Calculated properties

a-In–Ga–Zn–O with cation ratio In:Ga:Zn = 2:1:3, Zn atom (bonded to 3 O; to 4 O without the defect; 2.70 Å from the defect) at interstitial H (charge -1; as a hydroxyl; nearest metals Zn at 2.5 Å, Ga at 2.7 Å, Zn at 2.7 Å, In at 2.9 Å and In at 2.9 Å); r²SCAN (remark: such values missed their lab check; a learned potential made the glass; it may ionize in a larger cell; metals trap two of the electrons, and in HSE06 such forms are almost never as stable as charge +1; includes a lasting rearrangement of the glass); ⁶⁷Zn quadrupole coupling constant (C_Q) -22.5 MHz; quadrupolar asymmetry parameter ηQ 0.15
4H-SiC [P63mc], Mg on Si's site next to interstitial C, 4H polytype, charge +1, spin 1/2, on the quasi-cubic site of Si, about Cs symmetry, nucleus: Si with 4 C at 1.88 to 1.91 Å, 2.39 Å from the atom with the most spin; r2SCAN on HSE06 geometries (remark: the isotropic part lacks core polarization); ²⁹Si Fermi contact term -60.0 MHz; ²⁹Si anisotropic HFCC A_aniso (A∥ = A_iso + 2A_aniso) -4.15 MHz